Calculated properties

Crystal; Symmetry; Case; Method; Result
Ta2Zr2GeSi; P4mm; on the lattice of Ta2V2GeSi; PET-MAD-S 1.6 (machine-learned potential); lowest q = 0 optical phonon frequency ν_opt (minus sign if imaginary) 97.05 1/cm
Au5Al3; Cmmm; -; HSE06; mean atomic volume 16.5 Å³ per atom
molybdenum diphosphide (MoP2); Cmc21; -1% biaxial strain parallel to (100); PBEsol; lowest q = 0 optical phonon frequency ν_opt (minus sign if imaginary) 220.5 1/cm
AgGaGeSe4; I-4; [100] axis strained uniaxially by +1.2%; r2SCAN; "strain energy E_s 0.373 meV/atom; uniaxial stress σ (positive in tension) 0.391 GPa"